First-principles data

a-InGaZnO (In:Ga:Zn = 1:2:1), O atom (neighbours Zn at 1.92 Å (which has 4 O), Ga at 1.99 Å (5 O), Ga at 2.09 Å (6 O), In at 2.18 Å (6 O)), defect-free quenched configuration #8, spectral broadening 1 eV, measured ZnO peak used as the energy calibration standard by r²SCAN with a full core hole (remark: not checked against measurements; a learned potential made the glass) → peak cross-section of the O K-edge absorption (1st of 2 peaks) 1.12 Mb, peak cross-section of the O K-edge absorption (2nd of 2 peaks) 0.80 Mb
a-InGaZnO (In:Ga:Zn = 3:2:1), O atom (neighbours Ga at 1.82 Å (which has 4 O), In at 2.11 Å (6 O), In at 2.22 Å (6 O)), defect-free quenched configuration #7, spectral broadening 1 eV, measured ZnO peak used as the energy calibration standard by LAK with a full core hole on r²SCAN geometries (remark: not checked against measurements; a learned potential made the glass) → peak cross-section of the O K-edge absorption (1st of 3 peaks) 1.05 Mb, peak cross-section of the O K-edge absorption (2nd of 3 peaks) 0.77 Mb, peak cross-section of the O K-edge absorption (3rd of 3 peaks) 0.38 Mb
a-InGaZnO (In:Ga:Zn = 1:4:1), O atom (of a hydroxyl; neighbours Zn at 1.91 Å (which has 4 O), In at 2.18 Å (6 O); H at 0.973 Å; 0.97 Å from the defect) at interstitial H (charge +1; as a hydroxyl; nearest metals Zn at 2.4 Å, Ga at 2.6 Å, In at 2.7 Å, Ga at 2.9 Å and Ga at 3.3 Å), 1 eV smearing, energy calibration from the experimental ZnO peak position by r²SCAN with a full core hole (remark: not checked against measurements; a learned potential made the glass) → peak cross-section of the O K-edge absorption (1st of 2 peaks) 1.26 Mb, peak cross-section of the O K-edge absorption (2nd of 2 peaks) 1.09 Mb
amorphous In-Ga oxide (In:Ga = 2:1), O atom (neighbours In at 2.08 Å (which has 6 O), In at 2.11 Å (6 O), In at 2.26 Å (7 O)), defect-free, quenched sample 2, 1 eV broadening, energy scale calibrated to ZnO's measured peak by r²SCAN with a full core hole (remark: not checked against measurements; a learned potential made the glass) → peak cross-section of the O K-edge absorption (1st of 4 peaks) 1.24 Mb, peak cross-section of the O K-edge absorption (2nd of 4 peaks) 0.59 Mb, peak cross-section of the O K-edge absorption (3rd of 4 peaks) 0.67 Mb, peak cross-section of the O K-edge absorption (4th of 4 peaks) 0.48 Mb
a-In-Zn-O (cation ratio In:Zn = 1:1), O atom (neighbours In at 2.12 Å (which has 6 O), In at 2.18 Å (6 O), In at 2.27 Å (6 O), In at 2.45 Å (6 O)), defect-free quenched configuration #5, spectral broadening 1 eV, measured ZnO peak used as the energy calibration standard by r²SCAN with half a core hole (remark: not checked against measurements; a learned potential made the glass) → peak cross-section of the O K-edge absorption (1st of 3 peaks) 1.54 Mb, peak cross-section of the O K-edge absorption (2nd of 3 peaks) 0.71 Mb, peak cross-section of the O K-edge absorption (3rd of 3 peaks) 0.85 Mb
amorphous Ga-Zn oxide (Ga:Zn = 5:1), O atom (of a hydroxyl; neighbours Ga at 1.89 Å (which has 4 O), Ga at 1.94 Å (4 O); H at 0.968 Å; 0.97 Å from the defect) at interstitial H (charge +1; as a hydroxyl; nearest metals Ga at 2.5 Å, Ga at 2.6 Å, Ga at 3.1 Å, Ga at 3.4 Å and Ga at 3.5 Å), 1 eV broadening, energy scale calibrated to ZnO's measured peak by r²SCAN with half a core hole (remark: not checked against measurements; a learned potential made the glass) → peak cross-section of the O K-edge absorption (1st of 3 peaks) 1.82 Mb, peak cross-section of the O K-edge absorption (2nd of 3 peaks) 1.01 Mb, peak cross-section of the O K-edge absorption (3rd of 3 peaks) 0.66 Mb
a-InGaZnO (In:Ga:Zn = 2:3:1), O atom (neighbours In at 2.05 Å (which has 4 O), In at 2.08 Å (5 O), In at 2.11 Å (5 O)), defect-free quenched configuration #7, spectral broadening 1 eV, measured ZnO peak used as the energy calibration standard by LAK with a full core hole on r²SCAN geometries (remark: not checked against measurements; a learned potential made the glass) → peak cross-section of the O K-edge absorption (1st of 3 peaks) 0.81 Mb, peak cross-section of the O K-edge absorption (2nd of 3 peaks) 0.95 Mb, peak cross-section of the O K-edge absorption (3rd of 3 peaks) 0.83 Mb
a-Ga-Zn-O (cation ratio Ga:Zn = 1:5), O atom (neighbours Zn at 1.87 Å (which has 3 O), Zn at 1.89 Å (4 O), Zn at 1.89 Å (4 O), Zn at 2.20 Å (5 O); 3.66 Å from the defect) at an O vacancy (charge +2; the missing O was bonded to 4 Zn; nearest metals Zn at 2.3 Å, Zn at 2.4 Å, Zn at 2.6 Å, Zn at 3.3 Å and Zn at 3.4 Å), 1 eV smearing, energy calibration from the experimental ZnO peak position by LAK with a full core hole on r²SCAN geometries (remark: not checked against measurements; a learned potential made the glass) → peak cross-section of the O K-edge absorption (1st of 4 peaks) 0.95 Mb, peak cross-section of the O K-edge absorption (2nd of 4 peaks) 0.78 Mb, peak cross-section of the O K-edge absorption (3rd of 4 peaks) 0.60 Mb, peak cross-section of the O K-edge absorption (4th of 4 peaks) 0.48 Mb
amorphous InGaZnO4 generated with a cooling rate of 270 K/ps, O atom (neighbours In at 2.05 Å (which has 5 O), Zn at 2.09 Å (5 O), In at 2.11 Å (5 O), In at 2.45 Å (6 O)), defect-free quenched configuration #6, spectral broadening 1 eV, measured ZnO peak used as the energy calibration standard by r²SCAN with a full core hole (remark: not checked against measurements; a learned potential made the glass) → peak cross-section of the O K-edge absorption (1st of 3 peaks) 0.89 Mb, peak cross-section of the O K-edge absorption (2nd of 3 peaks) 0.84 Mb, peak cross-section of the O K-edge absorption (3rd of 3 peaks) 0.76 Mb
a-InGaZnO (In:Ga:Zn = 5:1:6), O atom (neighbours Zn at 1.95 Å (which has 4 O), Zn at 2.01 Å (5 O), Zn at 2.04 Å (4 O), Zn at 2.07 Å (4 O)), defect-free quenched configuration #5, spectral broadening 1 eV, measured ZnO peak used as the energy calibration standard by LAK with a full core hole on r²SCAN geometries (remark: not checked against measurements; a learned potential made the glass) → peak cross-section of the O K-edge absorption (the only peak) 1.14 Mb
a-In-Zn-O (cation ratio In:Zn = 1:2), O atom (neighbours Zn at 1.92 Å (which has 4 O), Zn at 1.93 Å (4 O), In at 2.25 Å (5 O), In at 2.58 Å (6 O)), defect-free quenched configuration #4, spectral broadening 1 eV, measured ZnO peak used as the energy calibration standard by r²SCAN with half a core hole (remark: not checked against measurements; a learned potential made the glass) → peak cross-section of the O K-edge absorption (1st of 3 peaks) 0.97 Mb, peak cross-section of the O K-edge absorption (2nd of 3 peaks) 0.65 Mb, peak cross-section of the O K-edge absorption (3rd of 3 peaks) 0.58 Mb
amorphous Ga-Zn oxide (Ga:Zn = 1:1), O atom (neighbours Ga at 1.81 Å (which has 4 O), Zn at 1.87 Å (3 O), Zn at 1.93 Å (4 O); 3.08 Å from the defect) at an O vacancy (charge +2; the missing O was bonded to 3 Ga; nearest metals Ga at 1.8 Å, Ga at 2.2 Å, Ga at 2.5 Å, Zn at 2.9 Å and Zn at 3.8 Å), 1 eV broadening, energy scale calibrated to ZnO's measured peak by LAK with a full core hole on r²SCAN geometries (remark: not checked against measurements; a learned potential made the glass; includes a lasting rearrangement of the glass) → peak cross-section of the O K-edge absorption (1st of 5 peaks) 0.90 Mb, peak cross-section of the O K-edge absorption (2nd of 5 peaks) 1.02 Mb, peak cross-section of the O K-edge absorption (3rd of 5 peaks) 0.51 Mb, peak cross-section of the O K-edge absorption (4th of 5 peaks) 0.49 Mb, peak cross-section of the O K-edge absorption (5th of 5 peaks) 0.43 Mb
a-InGaZnO (In:Ga:Zn = 2:1:1), O atom (neighbours In at 2.02 Å (which has 5 O), In at 2.06 Å (6 O), In at 2.12 Å (6 O)), defect-free quenched configuration #6, spectral broadening 1 eV, measured ZnO peak used as the energy calibration standard by r²SCAN with a full core hole (remark: not checked against measurements; a learned potential made the glass) → peak cross-section of the O K-edge absorption (1st of 3 peaks) 0.90 Mb, peak cross-section of the O K-edge absorption (2nd of 3 peaks) 0.90 Mb, peak cross-section of the O K-edge absorption (3rd of 3 peaks) 0.45 Mb
amorphous In-Ga oxide (In:Ga = 1:2), O atom (neighbours Ga at 1.85 Å (which has 4 O), Ga at 1.89 Å (5 O), In at 2.28 Å (6 O)), defect-free, quenched sample 1, 1 eV broadening, energy scale calibrated to ZnO's measured peak by LAK with a full core hole on r²SCAN geometries (remark: not checked against measurements; a learned potential made the glass) → peak cross-section of the O K-edge absorption (1st of 2 peaks) 1.08 Mb, peak cross-section of the O K-edge absorption (2nd of 2 peaks) 0.84 Mb
a-InGaZnO (In:Ga:Zn = 2:1:3), O atom (neighbours Ga at 1.82 Å (which has 4 O), Zn at 1.95 Å (5 O), Zn at 2.06 Å (4 O), In at 2.14 Å (6 O)), defect-free quenched configuration #5, spectral broadening 1 eV, measured ZnO peak used as the energy calibration standard by r²SCAN with a full core hole (remark: not checked against measurements; a learned potential made the glass) → peak cross-section of the O K-edge absorption (1st of 3 peaks) 0.93 Mb, peak cross-section of the O K-edge absorption (2nd of 3 peaks) 0.96 Mb, peak cross-section of the O K-edge absorption (3rd of 3 peaks) 0.54 Mb
a-Ga-Zn-O (cation ratio Ga:Zn = 2:1), O atom (neighbours Ga at 1.84 Å (which has 3 O), Zn at 1.86 Å (3 O), Zn at 1.93 Å (4 O); 2.34 Å from the defect) at an O vacancy (charge 0; the missing O was bonded to 2 Ga and 1 Zn; nearest metals Ga at 1.5 Å, Ga at 1.6 Å, Zn at 2.4 Å, Zn at 3.1 Å and Ga at 3.2 Å), 1 eV smearing, energy calibration from the experimental ZnO peak position by LAK with a full core hole on r²SCAN geometries (remark: not checked against measurements; a learned potential made the glass) → peak cross-section of the O K-edge absorption (1st of 4 peaks) 0.80 Mb, peak cross-section of the O K-edge absorption (2nd of 4 peaks) 0.86 Mb, peak cross-section of the O K-edge absorption (3rd of 4 peaks) 0.88 Mb, peak cross-section of the O K-edge absorption (4th of 4 peaks) 0.49 Mb
a-Ga-Zn-O (cation ratio Ga:Zn = 1:2), mean spectrum of 8 random O atoms, defect-free quenched configuration #3, spectral broadening 1 eV, measured ZnO peak used as the energy calibration standard by r²SCAN with a full core hole (remark: not checked against measurements; a learned potential made the glass) → peak cross-section of the O K-edge absorption (the only peak) 1.06 Mb
a-In-Zn-O (cation ratio In:Zn = 5:1), O atom (neighbours Zn at 2.01 Å (which has 3 O), In at 2.05 Å (6 O), Zn at 2.09 Å (4 O), In at 2.18 Å (6 O); 2.76 Å from the defect) at an O vacancy (charge 0; the missing O was bonded to 1 In and 2 Zn; nearest metals Zn at 1.6 Å, Zn at 1.6 Å, In at 1.8 Å, In at 3.1 Å and In at 3.6 Å), 1 eV smearing, energy calibration from the experimental ZnO peak position by r²SCAN with a full core hole (remark: not checked against measurements; a learned potential made the glass) → peak cross-section of the O K-edge absorption (1st of 2 peaks) 1.06 Mb, peak cross-section of the O K-edge absorption (2nd of 2 peaks) 0.80 Mb
a-InGaZnO (In:Ga:Zn = 1:1:2), mean spectrum of 8 random O atoms, defect-free quenched configuration #5, spectral broadening 1 eV, measured ZnO peak used as the energy calibration standard by r²SCAN with a full core hole (remark: not checked against measurements; a learned potential made the glass) → peak cross-section of the O K-edge absorption (the only peak) 1.04 Mb
a-In-Ga-O (cation ratio In:Ga = 1:5), O atom (neighbours Ga at 1.85 Å (which has 5 O), Ga at 1.87 Å (4 O), Ga at 1.98 Å (5 O)), defect-free quenched configuration #5, spectral broadening 1 eV, measured ZnO peak used as the energy calibration standard by LAK with a full core hole on r²SCAN geometries (remark: not checked against measurements; a learned potential made the glass) → peak cross-section of the O K-edge absorption (1st of 2 peaks) 1.01 Mb, peak cross-section of the O K-edge absorption (2nd of 2 peaks) 0.70 Mb
amorphous In-Zn oxide (In:Zn = 1:5), O atom (neighbours Zn at 2.00 Å (which has 5 O), Zn at 2.01 Å (4 O), In at 2.03 Å (4 O), Zn at 2.08 Å (4 O)), defect-free, quenched sample 6, 1 eV broadening, energy scale calibrated to ZnO's measured peak by r²SCAN with a full core hole (remark: not checked against measurements; a learned potential made the glass) → peak cross-section of the O K-edge absorption (1st of 4 peaks) 0.88 Mb, peak cross-section of the O K-edge absorption (2nd of 4 peaks) 0.78 Mb, peak cross-section of the O K-edge absorption (3rd of 4 peaks) 0.49 Mb, peak cross-section of the O K-edge absorption (4th of 4 peaks) 0.49 Mb
a-In-Ga-O (cation ratio In:Ga = 3:1), O atom (neighbours Ga at 1.88 Å (which has 4 O), In at 2.17 Å (5 O), In at 2.19 Å (6 O), In at 2.29 Å (6 O)), defect-free quenched configuration #5, spectral broadening 1 eV, measured ZnO peak used as the energy calibration standard by r²SCAN with a full core hole (remark: not checked against measurements; a learned potential made the glass) → peak cross-section of the O K-edge absorption (1st of 3 peaks) 1.16 Mb, peak cross-section of the O K-edge absorption (2nd of 3 peaks) 0.90 Mb, peak cross-section of the O K-edge absorption (3rd of 3 peaks) 0.53 Mb
a-InGaZnO (In:Ga:Zn = 1:1:4), O atom (neighbours Ga at 1.86 Å (which has 4 O), Zn at 1.92 Å (4 O), In at 2.09 Å (6 O)), defect-free quenched configuration #5, spectral broadening 1 eV, measured ZnO peak used as the energy calibration standard by LAK with a full core hole on r²SCAN geometries (remark: not checked against measurements; a learned potential made the glass) → peak cross-section of the O K-edge absorption (1st of 2 peaks) 0.93 Mb, peak cross-section of the O K-edge absorption (2nd of 2 peaks) 1.16 Mb
a-In-Zn-O (cation ratio In:Zn = 2:1), O atom (of a hydroxyl; neighbours In at 2.21 Å (which has 5 O), In at 2.25 Å (6 O), In at 2.45 Å (6 O); H at 0.975 Å; 0.98 Å from the defect) at interstitial H (charge +1; as a hydroxyl; nearest metals In at 2.6 Å, In at 2.6 Å, In at 2.6 Å, In at 2.7 Å and Zn at 2.8 Å), 1 eV smearing, energy calibration from the experimental ZnO peak position by r²SCAN with half a core hole (remark: not checked against measurements; a learned potential made the glass; includes a lasting rearrangement of the glass) → peak cross-section of the O K-edge absorption (1st of 3 peaks) 1.15 Mb, peak cross-section of the O K-edge absorption (2nd of 3 peaks) 1.05 Mb, peak cross-section of the O K-edge absorption (3rd of 3 peaks) 0.52 Mb